Calculated properties

compound  symmetry  system  method  remark  result  experiment
HfTiZr2Ta4Ge4  P4mm  -1% uniaxial strain along [100]  PET-MAD-S 1.6 (machine-learned potential)  -  energy relative to the unstrained cell -0.099 meV/atom; uniaxial stress, positive in tension 0.185 GPa  -
tetragonal AgGeInSe4  I-4  -  PBEsol  -  calculated band gap 0.8 eV  AgGeInSe4 (tetragonal): band gap 1.58 eV
KRbU2O6  Fm-3m  +3% uniaxial strain along [111], other dimensions held  HSE06  -  calculated band gap 3.4 eV  -
HfCuIr2Co2Al2  P-4m2  +3% biaxial strain in the (001) plane  r²SCAN  doubtful  energy relative to the unstrained cell 21.51 meV/atom  -
monoclinic hafnium trisulfide (HfS3)  P21/m  +3% strain along [100], no Poisson relaxation  LDA  -  mean electron mass 0.57 m_e  -
tetragonal Cu5Ir3Ti8  P4mm  -  r²SCAN  -  energy of formation -0.3 eV/atom  -
monoclinic C6H4BCl3N2Se  C2/m  under 4.5 GPa pressure  rVV10  -  mean electron mass 2.29 m_e  -
tetragonal Fe2Mg2OTe3  P-4m2  ↑↓↑↓ spin order  PBEsol  -  largest spin moment on one atom 2.759 μB; energy relative to the parallel start -172.2 meV per Fe atom; density of states within about 0.4 eV of the Fermi level 0.807 states/eV per atom  -
monoclinic Ag2CdS3SiTe  Cm  +1.6% (001) biaxial strain  HSE06  -  volume 25 Å³/atom  -
UPt5Al2  I4/mmm  -  r²SCAN  -  net moment 0.3 μB/atom  -
trigonal AlGaN2  P3m1  ordered, space group P3m1, 12% unlike pairs  r²SCAN  -  volume 11 Å³/atom  -
hexagonal Ge2Nb3SiV3  P-62m  under 10 GPa pressure  PBEsol  -  net moment 0.2 μB/atom  -